[MACE-MPA-0 (machine-learned potential)] Sc2SbTe [R-3m]: G_H = 35.52 GPa, aggregate Young's modulus Y (VRH) = 89.09 GPa, single-crystal elastic constant C11 = 103.9 GPa, single-crystal elastic constant C12 = 31.31 GPa, single-crystal elastic constant C13 = 44.67 GPa, single-crystal elastic constant C33 = 94.36 GPa
[PET-OMat-S (machine-learned potential)] PuZn2 [Fd-3m]: G_H = 26.76 GPa, aggregate Young's modulus Y (VRH) = 69.38 GPa, single-crystal elastic constant C11 = 108.6 GPa, single-crystal elastic constant C12 = 30.78 GPa, single-crystal elastic constant C44 = 20.75 GPa, Hill-averaged Poisson ratio = 0.296
[PET-OMat-S (machine-learned potential)] VPt4 [C2/m]: G_H = 82.58 GPa, aggregate Young's modulus Y (VRH) = 221.7 GPa, maximum zone-centre phonon frequency ω_max of the modelled cell = 192.7 cm^-1, Hill-averaged Poisson ratio = 0.343, polycrystalline P-wave velocity = 4.335 km/s, v_t (polycrystal) = 2.122 km/s
[PET-OMAD-S (machine-learned potential)] Ba2Se3 [P-1]: G_H = 13.36 GPa, aggregate Young's modulus Y (VRH) = 35.68 GPa, Hill-averaged Poisson ratio = 0.335, polycrystalline P-wave velocity = 3.244 km/s, v_t (polycrystal) = 1.615 km/s, elastic-constant Debye temperature T_D = 167.9 K
[MACE-MPA-0 (machine-learned potential)] Hg3WN4 [I-42m]: G_H = 20.98 GPa, aggregate Young's modulus Y (VRH) = 58.98 GPa, single-crystal elastic constant C11 = 120.7 GPa, single-crystal elastic constant C12 = 95.70 GPa, single-crystal elastic constant C13 = 94.19 GPa, single-crystal elastic constant C33 = 131.4 GPa
[PET-OMat-S (machine-learned potential)] TaCu2 [Immm] (remark: doubtful: it relaxed to a cell whose proportions differ from the given one's by over 8%): G_H = 51.75 GPa, aggregate Young's modulus Y (VRH) = 140.5 GPa, Hill-averaged Poisson ratio = 0.358, polycrystalline P-wave velocity = 4.380 km/s, v_t (polycrystal) = 2.061 km/s, elastic-constant Debye temperature T_D = 286.6 K
[PET-OMAD-S (machine-learned potential)] Y2Zn2Pb [P4/mbm]: G_H = 37.10 GPa, aggregate Young's modulus Y (VRH) = 92.81 GPa, single-crystal elastic constant C11 = 111.2 GPa, single-crystal elastic constant C12 = 32.45 GPa, single-crystal elastic constant C13 = 45.34 GPa, single-crystal elastic constant C33 = 90.82 GPa
[MACE-MPA-0 (machine-learned potential)] Ba2MnTeO6 [P4/mmm]: G_H = 61.04 GPa, aggregate Young's modulus Y (VRH) = 151.6 GPa, single-crystal elastic constant C11 = 218.1 GPa, single-crystal elastic constant C12 = 68.32 GPa, single-crystal elastic constant C13 = 60.11 GPa, single-crystal elastic constant C33 = 113.9 GPa
[PET-OMat-S (machine-learned potential)] Sr2Co3O3S2 [Pbam] (remark: not the ground state): G_H = 42.75 GPa, aggregate Young's modulus Y (VRH) = 108.5 GPa, Hill-averaged Poisson ratio = 0.270, polycrystalline P-wave velocity = 5.140 km/s, v_t (polycrystal) = 2.887 km/s, elastic-constant Debye temperature T_D = 387.6 K
[PET-OMat-S (machine-learned potential)] Pu4BiP3 [Pm-3m]: G_H = 41.59 GPa, aggregate Young's modulus Y (VRH) = 104.0 GPa, single-crystal elastic constant C11 = 188.2 GPa, single-crystal elastic constant C12 = 9.73 GPa, single-crystal elastic constant C44 = 23.54 GPa, Hill-averaged Poisson ratio = 0.250
[PET-MAD-S 1.6+D3(BJ) (machine-learned potential)] Hg2STe [I-42d]: G_H = 11.94 GPa, aggregate Young's modulus Y (VRH) = 33.13 GPa, single-crystal elastic constant C11 = 57.20 GPa, single-crystal elastic constant C12 = 44.30 GPa, single-crystal elastic constant C13 = 45.39 GPa, single-crystal elastic constant C33 = 57.52 GPa
[EAM (force field)] CoPt2Pd3 [R32]: G_H = 63.14 GPa, aggregate Young's modulus Y (VRH) = 174.1 GPa, single-crystal elastic constant C11 = 372.1 GPa, single-crystal elastic constant C12 = 225.0 GPa, single-crystal elastic constant C13 = 168.5 GPa, single-crystal elastic constant C33 = 312.0 GPa